compound & symmetry & system & theory & ionization potential (IP) [eV] \\
\hline
(001)-oriented AgKSiO$_3$ surface & C2/c, #15 & film thickness 7.5 Å & PBE & 5.04 \\
gallium bismuthide & - & thin (110)-oriented layer, ≈9-Å-thick layer & r2SCAN & 4.20 \\
(001)-oriented SnHfO$_4$ surface & P2$_1$/c, #14 & film thickness 5.3 Å & r2SCAN & 7.14 \\
SbAsN$_2$ & - & atomically thin sheet & HSE06 & 5.49 \\